Computed values

- O vacancy near the interface between amorphous HfO₂ and monolayer WSe₂, HfO₂ on top, 1.5 Å into the amorphous HfO2 from interface 2, at a site bonded to 3 Hf: r2SCAN+rVV10 (remark: one site in one model; one charge is only metastable; the same calculation in HSE06 missed its lab check) transition level above valence band of monolayer WSe2 (+1/0) 1.62 eV